Computed values

When La4C2Cl5 [Immm, no. 71] is calculated with GGA-PBEsol, the average volume per atom is 24.0 Å³/atom. We ran r²SCAN+rVV10 on Be2SbO2 [P21/c, no. 14] and found that its shear modulus is 23.3 GPa and its tensile modulus is 61.3 GPa. We ran r²SCAN+D4 on Si2H6BrCl [Cm, no. 8] and found that its formation energy from the elements is -0.31 eV atom⁻¹. When barium disulfate [C2, no. 5] is calculated with r²SCAN, the theoretical density is 3.31 g cm⁻³, the energy above the convex hull of competing phases is 26 meV/atom and the atomization energy per atom is 4.70 eV atom⁻¹. When Mn2OSe [P-4m2, no. 115] is calculated with HSE, the calculated band gap is 1.25 eV. We ran r²SCAN+D4 on GaI2Br [P21/c, no. 14] and found that its theoretical density is 4.29 g cm⁻³ and its energy above the convex hull of competing phases is 4 meV/atom. We ran r²SCAN on Sc3Co2ZnIn3 [P-6, no. 174] and found that its average volume per atom is 18.3 Å³/atom. When CsRbPbI6 [F-43m, no. 216] is calculated with r²SCAN+rVV10, the formation energy from the elements is -0.95 eV atom⁻¹. When Cu2CoF9 [P-3m1, no. 164] is calculated with r²SCAN+U, the net magnetic moment μ is 0.00 Bohr magnetons per atom. When ordered Sc0.5Al0.5N [I41/amd, no. 141] is calculated with HSEsol, the average volume per atom is 9.7 Å³/atom. We ran r²SCAN on LaMgNi8B2 [P6/mmm, no. 191] and found that its net magnetic moment μ is 0.00 Bohr magnetons per atom. When lithiated spinel LiVO2 is calculated with r²SCAN, the largest site-resolved magnetic moment is 1.40 μB and the μ0M is 0.00 T.